First-principles data

CaGa [Cmcm]
functional: DFT-PBEsol
volume: 24.8 Å³ per atom